When the LaAuAgGe2(100) surface (I-4m2) (4.4 Å film) is calculated with r2SCAN+SOC, the density of states within about 0.2 eV of the Fermi energy is 0.356 states/eV per atom. We ran r²SCAN on the FeBi2(101) surface (I4/mcm) (8.7 Å film) and found that its total magnetic moment per atom is 0.88 μB per atom. When Ta3CSe3 (R-3) is calculated with r2SCAN+D3(BJ), the average volume per atom is 18.3 A^3/atom. We ran GGA-PBEsol on neutral C_i in V6RhPd (Pm-3) (32-atom cell) and found that its density of states within about 0.4 eV of the Fermi energy is 1.107 states/eV per atom. When Cd3ZnSe3Te (Cm) is calculated with GGA-PBEsol, the reciprocal of the direction-averaged inverse hole effective mass is 0.159 m0, the Hill shear modulus is 16.45 GPa, the E_Hill is 44.51 GPa, the VRH Poisson's ratio is 0.353 and the longitudinal sound speed in the polycrystalline material is 3.568 km s⁻¹. When RhSn2 (Fm-3m) is calculated with GGA-PBEsol, the density of states within about 0.2 eV of the Fermi energy is 0.396 states/eV per atom, the average Fermi velocity is 8.149 10⁵ m/s, the Hill shear modulus is 34.04 GPa, the E_Hill is 92.94 GPa, the second-order elastic constant C11 is 164.8 GPa and the second-order elastic constant C12 is 89.95 GPa. When Mn2FeRuNi2Ga2 (P-4m2) is calculated with GGA-PBEsol, the mixing energy relative to MnRuNiGa and MnFeNiGa in the F-43m structure is -1.673 meV per atom. When a (001)-oriented film of TaPt2 (about 8 Å thick ({11-20} on the underlying hexagonal axes), with Nb for the outermost Ta) is calculated with PBEsol+D3(BJ)-ATM, the computed bandgap is 0.00 eV. When the CrRh3(100) surface (I4/mmm) (3.7 Å film) is calculated with r²SCAN (remark: doubtful: it includes the strain energy of another functional's geometry), the surface energy per unit area is 2.48 J m⁻². When PdAu7Ag4 (P-1) is calculated with r2SCAN+D3(BJ)-ATM, the density of states within about 0.4 eV of the Fermi energy is 0.262 states/eV per atom. When La2Ni2AsP (P-6m2) is calculated with r²SCAN, the a is 4.084 angstrom, the unit-cell edge length c is 8.229 angstrom, the mass per unit volume is 6.999 g cm⁻³, the mean nearest-neighbour distance is 2.605 angstrom and the minimum nearest-neighbour distance is 2.358 angstrom. When Hg_Al in GaAlPAs (Pmm2) (1 in 8) is calculated with PET-MAD-S 1.6 (machine-learned potential), the substitution energy is 1.98 eV. When Fe4Pt5Ni4 (P-1) is calculated with GGA-PBEsol, the density of states within about 0.4 eV of the Fermi energy is 0.996 states/eV per atom, the spin polarization near the Fermi level is -40.38 % and the largest local spin magnetic moment μ_spin is 2.901 μB. We ran HSE on Y2Sc3GaN6 (C2/m) and found that its minimum nearest-neighbour distance is 2.169 angstrom. We ran HSE06@PBE on Sn2PtS6 (C2/m) and found that its computed E_g^dir is 2.292 eV. When zeta′-Au5Sn is calculated with r²SCAN, the density of states within about 0.4 eV of the Fermi energy is 0.274 states/eV per atom. When a neutral At vacancy in La2Cl5At (Pm) (32-atom cell, from the pure elements) is calculated with HSE (remark: doubtful: this method may have relaxed the cell to another structure than the given one), the E_form is 3.20 eV. When Ca3RuO6 (R-3) is calculated with HSE, the computed largest gap near E_F is 1.067 eV, the computed ε(lowest unoccupied) − ε(highest occupied) is 0.025 eV and the largest local spin magnetic moment μ_spin is 1.489 μB. We ran rVV10 on a neutral Te vacancy (6-fold site) in BiSb2Te4 (R-3m) (28-atom cell, from the pure elements) and found that its E_form is 0.30 eV. We ran r²SCAN on neutral V_Au (next to 3 Au, 2 Mg and 7 Pd) in Mg2Pd5Au5 (C2/m) (36-atom cell) and found that its density of states within about 0.4 eV of the Fermi energy is 0.372 states/eV per atom. We ran MACE-MPA-0 (machine-learned potential) on Y3RhAgPdGa3 (P-6) and found that its Hill shear modulus is 27.65 GPa, its E_Hill is 74.60 GPa, its maximum zone-centre vibrational frequency of the computational cell is 177.1 cm⁻¹, its mixing energy relative to Y3RhPd2Ga3 and Y3RhAg2Ga3 in the P-62m structure is 1.853 meV per atom, its VRH Poisson's ratio is 0.349 and its longitudinal sound speed in the polycrystalline material is 4.086 km s⁻¹. We ran GGA-PBEsol on the RbTlI2(10-10) surface (R-3m) (8.7 Å film) and found that its valence band maximum below the vacuum level is 5.10 eV. When the (11-20) surface of CrTiHfN3 (P3m1) (6.1 Å film) is calculated with HSE (remark: not the ground state), the largest local spin magnetic moment μ_spin is 2.636 μB. When Sr8RhAu2 (C2/m) is calculated with r²SCAN, the minimum nearest-neighbour distance is 2.907 angstrom.